Calculated properties

Compound, Space group, Case, Method, Remark, Result
rosiaite (O6PbSb2), -, -, r²SCAN+rVV10, -, crystal density 6.95 g/cm³; signed distance to the hull of all other phases (positive above) -64 meV per atom; cohesive energy per atom 4.47 eV/atom
ErMgTl, P-62m, -, "PBEsol, quasi-harmonic to first order", -, "α_L (directional mean, 300 K, PBEsol) 15.0 ppm/K; average linear thermal expansion coefficient from 300 to 1000 K calculated with PBEsol 15.5 ppm/K; mode-averaged Grüneisen parameter at 300 K calculated with the PBEsol functional 1.63; thermal pressure coefficient αK_T at 300 K (PBEsol) 2.70 MPa/K"
Ca2Nb3O10Tl, P21/c, -, DFT (r2SCAN), -, net spin moment 0.00 μ_B/atom
BaN6, C2/m, -, hybrid DFT (HSE06), -, mean atomic volume 18.1 Å^3/atom
Ga2LiO6Sb, R3, -, DFT (PBE), -, theoretical band gap E_g 2.20 eV
AlF4Na, C2, anion: F, DFT (r2SCAN), -, hydrolysis reaction energy ΔE for HF generation 0.45 eV per H₂O
Cs2Ge3Tc3, P-6m2, -, r²SCAN+rVV10, the magnetic order is undecided, net spin moment 0.00 μ_B/atom
KNO3, P63/mmc, -, hybrid DFT (HSE06), -, theoretical minimum direct energy gap 4.87 eV